Simulation summary

ordered Hf0.5Ti0.5Te2 (No. 13) | r2SCAN+D3(BJ) | mass density: 7.050 g/cm^3 | mean nearest-neighbour (NN) spacing: 2.797 Å